Calculated properties

We ran HISS on O-site N in amorphous Ga-Zn mixed oxide ([Ga]:[Zn] = 1:5) (mean over sites, Fermi level at the conduction band minimum, against ½N2 and ½O2) (remark: a learned potential made the glass; not checked against measurements, and a related check on crystals missed; a single hole may be bound too weakly) and found that its formation energy (charge 0) is 4.68 eV.

When the reaction PhPO3H2 → C6H6O3P* + H* (by O-H scission; PhPO3H2 = phenylphosphonic acid) on bare Mo(110) surface (1.12 nm² periodic slab model) is calculated with RPBE//r2SCAN+rVV10 (remark: r2SCAN+rVV10 missed its lab check on barriers), the activation barrier (from the adsorbed state) is 0.08 eV and the transition-state energy (relative to the separated reactants) is -1.35 eV.

When the initial uptake of dimethylbis(methylcyclopentadienyl)hafnium with no inhibitor on native tungsten oxide, modeled as amorphous WO3 with 4.1 OH groups per nm², relative to amorphous SiO2 with 4.1 OH groups per nm² (at 10 Pa precursor) is calculated with transition-state theory on HSE06-D3(BJ)//r2SCAN+rVV10 (no better than guessing on published processes) (remark: r2SCAN+rVV10 missed its lab check on sticking probabilities; first steps on ideal surfaces, not a film's selectivity; one patch of a glass that a learned potential made; the slab has a lower form; this approach missed its lab check on selectivity), the log10 of the uptake rate on oxidised W over that on SiO2 (150 °C) is 0.2, the log10 of the uptake rate on oxidised W over that on SiO2 (250 °C) is 1.1 and the log10 of the uptake rate on oxidised W over that on SiO2 (350 °C) is 1.8.

We ran PBE0-D3(BJ)/SMD//B3LYP-D4 on the aqueous cleavage of the Si-H bond of SiHF2-H by OH⁻ (3 further explicit waters, etchant at 1 mol/L, associative path) (remark: this method missed its lab check; no saddle was found, so a constrained structure stands in for it) and found that its Gibbs energy of the first transition state relative to the separated reactants (Si-O forms and H transfer, 25 °C) is 32.5 kJ/mol and its Gibbs energy of the third transition state relative to the separated reactants (Si-O forms and H transfer, 25 °C) is 9.5 kJ/mol.

We ran r2SCAN+rVV10//rev-vdW-DF2 on MoO2Br* dissociation to MoOBr* and O* on the Mo/N termination of β-Mo2N(001) (remark: the same calculation in rev-vdW-DF2 missed its lab check) and found that its activation barrier from the adsorbed reactant is 1.09 eV.

When the aqueous oxidation of the Si-C bond of Si(OH)3-CH2SiH3 (a cluster model of SiC or SiCO) by H2O2 with F⁻ (3 further explicit waters, etchant at 1 mol/L, its parts already together, multistep oxidation) is calculated with LC-ωPBE-D3(BJ)/SMD//B3LYP-D4 (remark: this method missed its lab check; the change with temperature is unreliable), the log10 of the Eyring rate per bond in s⁻¹ (80 °C, 1 mol/L of preassociated etchant) is -15.7.

When the gas-phase dissociative ionization e⁻ + WO(NMe2)2 → W(NMe2)2 + O⁺ + 2 e⁻ is calculated with ωB97M-V//ωB97X-D3(BJ) (remark: not checked against measurements; a ground state's spin is unsure), the thermochemical threshold energy at 0 K is 21.59 eV.

When CH2CHCCH adsorbed on the Rh(211) surface is calculated with RPBE//rev-vdW-DF2 (remark: the same calculation in rev-vdW-DF2 missed its lab check on binding energies), the harmonic free energy of adsorption at 10 Pa (200 °C) is -1.00 eV, the harmonic free energy of adsorption at 10 Pa (300 °C) is -0.69 eV and the harmonic free energy of adsorption at 10 Pa (400 °C) is -0.39 eV.

We ran r2SCAN-D4//ωB97X-D3(BJ) on gaseous RuOBr3⁺ (triplet, cation of: tribromooxoruthenium) (remark: the singlet is spin-contaminated, so the true gap is probably about twice this) and found that its electronic energy of the singlet relative to the triplet is 0.20 eV.

When a surface In atom (bonded to 4 O; 0.7 Å below the adsorbate-free surface's top heavy atom) beside reacted GaEt3 (split into C4H10Ga (on O) and C2H5 (on Ga)) on clean amorphous InGaZnO4 surface (coverage 0.86 × 10¹⁴ cm⁻²) is calculated with r2SCAN on r2SCAN+rVV10 geometries (remark: one small patch, and a learned potential made the glass; other products may be lower), the Bader charge of In (ground state) is 1.82 e and the Bader charge of In (with the core hole, counting its charge) is 2.21 e.

We ran r²SCAN on the point defect Co_C in 4H-SiC [P63mc] (4H polytype, Co displaced from the quasi-cubic C site into a vacancy-interstitial-like configuration, q = -1) and found that its distance from Co to C (the nearest C among the neighbors of Co and of its starting site) is 2.05 Å, its stretching force constant between Co and C (the nearest C among the neighbors of Co and of its starting site) is 8.0 eV/Å², its distance from Co to Si (the 3 nearest Si among the neighbors of Co and of its starting site) is 2.09 Å, its stretching force constant between Co and Si (the 3 nearest Si among the neighbors of Co and of its starting site) is 12.5 eV/Å², its distance from Co to C (the 2nd to 3rd nearest C among the neighbors of Co and of its starting site) is 2.10 Å and its stretching force constant between Co and C (the 2nd to 3rd nearest C among the neighbors of Co and of its starting site) is 5.8 eV/Å².

When the oxidation by the HO2⁻ anion in water of the Ge-Si bond in a Ge(OSiH3)(SiH3)2-SiH3 cluster representing SiGe with a native oxide layer (3 extra explicit H2O, [etchant] = 1 M, multistep oxidation, not the lowest path found) is calculated with ωB97M-V/SMD//B3LYP-D4 (remark: this method missed its lab check; the vibrations don't confirm a saddle; ωB97M-V's barriers for Ge and SiGe are far above those from measured etch rates), the Gibbs energy barrier at 25 °C (largest rise from the reactants or any minimum reached first) is 28.2 kJ/mol.